r2SCAN meta-GGA predicts that an H atom (neighbours Zn at 1.59 Å (which has 3 O), Zn at 2.02 Å (4 O); nearest O at 2.65 and 2.66 Å) at interstitial H (charge -1; as H on metal; nearest metals Zn at 1.6 Å, Zn at 2.0 Å, In at 2.7 Å, Ga at 2.8 Å and Zn at 3.1 Å) in amorphous InGaZnO4 (cooled at 270 K/ps) (remark: such values missed their lab check, which had only other elements; a learned potential made the glass; usually not the lowest form at this charge; includes a lasting rearrangement of the glass) has a NQCC C_Q for ²H of 0.055 MHz and a η_Q of 0.26.